Zr2O3S (Pmm2), +2% biaxial strain in the (001) plane | DFT-PBE | volume per atom 17.2 Å3/atom